DFT results

We ran r2SCAN on LaNbO4 (#88) (uniaxial ε_[001] = +3%, ε⊥ = 0) and found that its lowest optical phonon at the zone centre (negative if imaginary) is 86.40 cm⁻¹, its mean electronic relative permittivity is 4.251, its long-wavelength refractive index (mean over directions) is 2.062 and its birefringence (extraordinary less ordinary index) is -0.050. In experiments on unstrained LaNbO4 (fergusonite, C2/c), the refractive index is 2.187 (single crystal, greatest principal value).